First-principles data

Ca3PdAl3Ge2 in P-62m; DFT (r2SCAN); closest Pd–Al contact distance 2.72 angstrom; closest Al–Ge contact distance 2.74 angstrom; closest Ca–Pd contact distance 2.95 angstrom
RuSnMnO₆ in P4₂nm; r²SCAN+U; effective mass of electrons in the (001) plane 2.9 mₑ; electron mass parallel to the c-axis 1.2 mₑ
HfSc₃Ag₃Te₈ in R-3m; r²SCAN+rVV10; E above hull 61 meV atom⁻¹; atomisation energy per atom 4.14 eV atom⁻¹; density 6.59 g/cm³; ΔEf with SOC -0.871 eV atom⁻¹
C₂H₃AgN₄ in C2/c; r²SCAN+rVV10; bulk modulus K 36 GPa
Mg₃Te₂Se in Cc; r²SCAN+rVV10; Te 5s orbital occupancy per atom 1.9; DOS-weighted average of E − E_VBM over occupied Te 5s states -9.81 eV; Te 5p orbital occupancy per atom 5.3; DOS-weighted average of E − E_VBM over occupied Te 5p states -1.29 eV; Se 4p orbital occupancy per atom 5.4; DOS-weighted average of E − E_VBM over occupied Se 4p states -2.03 eV
AuTi₂B₂ in Cmmm; DFT (r2SCAN); atomic volume 12 Å³/atom
K₃HF₂ in Immm; r²SCAN+SOC; valence-band spin-splitting energy 0.00 meV; k-linear spin-splitting coefficient of the valence band 0.00 eV Å; spin-splitting energy ΔE (CB) 0.00 meV; conduction-band spin-splitting constant α 0.00 eV Å
NbCoLaBaO₆ in P1; r²SCAN+U; average on-site plus induced spin moment μs per Co 3 Bohr magnetons
Mo₃NbTa in C2/m; DFT (r2SCAN); ωp 6.48 eV; root-mean-square Fermi velocity 7.28 ×10⁵ m/s; ρλ 9.05 ×10⁻¹⁶ Ω m²; lowest Drude plasma frequency 5.94 eV; ωp,max 6.78 eV; resistivity–mean free path product along the best axis 8.39 ×10⁻¹⁶ Ω m²
Sr3MgP in Pm-3m; r²SCAN+rVV10; P 3p orbital occupancy per atom 5.0; DOS-weighted average of E − E_VBM over occupied P 3p states -1.96 eV
Ag₃GeF₆ in Pnnm; DFT (r2SCAN); electric field gradient Vzz at Ge -3.22 ×10²¹ V/m²; asymmetry parameter η of the Ge EFG tensor 0.14; Ge quadrupolar coupling magnitude 15.2 MHz; highest ν_NQR(Ge) 2.54 MHz
Np₂NaRbBr₈ in P-1; r²SCAN+rVV10; spontaneous magnetization 0.21 T
IrSc₃Y₃Si₂ in P-62m; DFT (r2SCAN); density 5.31 g/cm³
SnGa₂Zn₃ in C2/m; DFT (r2SCAN); ρλ product along the least favorable axis 13.5 ×10⁻¹⁶ Ω m²
Mg2Rh5B2P in P4/mbm; DFT (r2SCAN); theoretical electronic band gap 0.0 eV
MgLa₃Sr₃Te₈ in R-3m; r²SCAN+rVV10; ρλ product along the least favorable axis 54.9 ×10⁻¹⁶ Ω m²